{"compound": "the aqueous cleavage of the Si-Si bond of SiH-Si at a corner of a ten-atom cage cut from silicon and capped with H, as on a (111) face (a cluster model of silicon) by acid hydrolysis with H3O⁺", "system": "3 further explicit waters, etchant at 1 mol/L, an alternative to the lowest path found, dissociative path", "method": "PBE0-D3(BJ)/SMD//B3LYP-D4", "remark": "this method missed its lab check; rough, as a constrained structure stands in for a saddle; probably too high, as the hydronium must stay beside the bond", "Gibbs energy of activation at 25 °C taken as the largest increase from the reactants or any preceding minimum [kJ/mol]": 209.8}
{"compound": "Mo(110) with half a monolayer of O adsorbed at three-fold hollows in a (2×1) pattern", "system": "C atom (in C3H8N; bonded to 3 H and N) of reacted Hf(NEtMe)4 (split into C9H24HfN3 (on Mo and O) and C3H8N (on Mo)), at a coverage of 0.55/nm²", "method": "PBEsol ΔSCF on r2SCAN+rVV10 geometries", "remark": "not checked against measurements; other products may be lower", "core-level C 1s binding-energy shift (relative to C bonded to 3 H and N in gaseous Hf(NEtMe)4, a mean over 4 such atoms, after adding the adsorbate-free surface's work function) [eV]": -0.60}
{"compound": "Ti", "space_group": "P6₃/mmc", "system": "isolated 0.45 nm thick (10-11) slab, 4 atomic layers, both surfaces Ti-terminated and cleaved 0.37 Å above the next layer, T = 300 K, transport along [1-210]", "method": "r2SCAN", "remark": "not checked against measurements; magnetic here, unlike the bulk, perhaps spuriously; very sensitive to the Fermi level", "ballistic Landauer conductance per width [G₀/nm]": 0.300, "conductance per unit cross-section in the ballistic limit [×10¹⁵ S/m²]": 0.0521, "ballistic conductance per area normalized to the bulk value": 0.0851, "conductivity relative to bulk at the same constant relaxation time": 0.0590, "fraction of the ballistic conductance carried by the more conductive spin channel [%]": 50}
{"compound": "reaction Al(CH₃)₂Cl* + RuCl₄* → Al(CH₃)₂Cl₂* + RuCl₃* on the Al/Ru-terminated RuAl(110) surface", "method": "harmonic transition-state theory on RPBE//rev-vdW-DF2", "remark": "close to its periodic image, so may depend on the cell's size; only an estimate, as no saddle converged; further bonds break past the saddle", "log10 of the forward rate constant in site⁻¹ s⁻¹ at 200 °C and unit coverages": -7.3, "log10 of the forward rate constant in site⁻¹ s⁻¹ at 300 °C and unit coverages": -3.8, "log10 of the forward rate constant in site⁻¹ s⁻¹ at 400 °C and unit coverages": -1.3}
{"compound": "TiSi2", "space_group": "P6222", "system": "cleavage on the (01-12) plane, C40 structure, cut between atomic planes 0.44 Å apart, with 1 Si per cell outermost on one side and 2 Si per cell on the other", "method": "r2SCAN+rVV10 on r2SCAN geometries", "remark": "not checked against measurements; r2SCAN probably overstates the clean faces' magnetism", "relaxed work of separation W_sep in the 1×1 surface cell (both surfaces combined) [J m⁻²]": 4.46, "unrelaxed work of separation (both surfaces combined) [J m⁻²]": 5.07, "ideal cleavage strength (rigid separation, estimated at the opening where the r2SCAN stress peaks) [GPa]": 32.0}
{"compound": "β-Si₃N₄", "system": "C at the N position neighboring Mg at the Si position, ground-state configuration in each charge state", "method": "HSE06", "remark": "the pair may not be bound; the supercell may bias an open shell's anisotropy; not checked against measurements", "minimum principal component of the elastic dipole tensor, charge state -2, Fermi level at the valence band maximum (positive for expansion) [eV]": 15.4, "P2 (principal elastic dipole components ordered P1 ≤ P2 ≤ P3, positive = expansive), q = -2, EF = E_VBM [eV]": 21.9, "largest eigenvalue of the defect force-dipole tensor at charge -2, with the Fermi level at the valence band edge (positive when the defect expands the lattice) [eV]": 28.0}
{"compound": "the aqueous cleavage of the Ge-O bond of GeH(SiH3)2-OH (a cluster model of SiGe) by F⁻", "system": "3 further explicit waters, etchant at 1 mol/L, associative path", "method": "ωB97M-V/SMD//B3LYP-D4", "remark": "this method missed its lab check; rough, as its top isn't a saddle", "contribution of the gas-phase electronic energy to Δ‡G at T = 25 °C [kJ/mol]": -7.5, "continuum solvation term of the activation Gibbs energy ΔG‡ at 25 °C [kJ/mol]": 32.3, "ZPE correction to the activation free energy at 25 °C [kJ/mol]": 5.9, "ΔH_therm contribution to ΔG‡(25 °C) [kJ/mol]": -1.9, "entropic contribution (−TΔS‡) to the Gibbs free energy of activation at 25 °C [kJ/mol]": 58.6}
{"compound": "the reaction 54/13 ZrAl3(s) + Zr(CH3O)(MeCp)2(CH3)(g) → 1/3 Al2O3(s) + 2.949 Al4C3(s) + 67/13 ZrC(s) + 10 H2(g)", "method": "optB88-vdW//rev-vdW-DF2", "remark": "this method missed its lab check, putting depositions too far uphill", "electronic energy of reaction [eV]": -7.47, "reaction free energy ΔG(T = 200 °C, pi = 1 bar for each gas) [eV]": -14.07, "reaction free energy ΔG(T = 300 °C, pi = 1 bar for each gas) [eV]": -14.94, "reaction free energy ΔG(T = 400 °C, pi = 1 bar for each gas) [eV]": -15.84}